CdInSbSe (R3m), using the CdInAsSe cell parameters; HSE06 hybrid DFT; calculated smallest valence-to-conduction band gap at the same k-point 0.548 eV
brookite titania (Pbca), +2.25% shear, axes [100] and [001]; r²SCAN0; calculated smallest valence-to-conduction band gap at the same k-point 4.965 eV; energy relative to the unstrained structure 2.006 meV per atom; shear component of the stress tensor 2.716 GPa [observed: unstrained TiO2 (brookite, Pbca): band gap 3.2 eV (approximate)]
ferroelectric LN (R3c); optB88-vdW; calculated smallest valence-to-conduction band gap at the same k-point 3.679 eV [observed: smallest direct gap 3.9 eV (single crystal, 298 K, direct transition)]
BrInO₄Sb₂ (P4/mmm); HSE06 hybrid DFT; calculated smallest valence-to-conduction band gap at the same k-point 2.586 eV; directionally averaged hole effective mass (harmonic mean) 0.720 m_0; G_VRH 40.76 GPa; Hill Young's modulus E_H 105.1 GPa; C11 184.9 GPa; C12 121.2 GPa